Calculated properties

α-cristobalite SiO2(101) with 4.9 single silanols per nm², band of the Si-O stretch of OH bonded to Si (mixed with the motion of the slab's own bonds; the lower in wavenumber of 2 such; one mode per cell) at the reacting site after the step O-H* + SiMe2(NMe2)2 → O-SiMe(NMe2)2* + CH4, 1.6 nm² cell by rev-vdW-DF2 (remark: such values missed their lab check in r2SCAN+rVV10; the product may have lower forms) → ν̃_harm 876 cm-1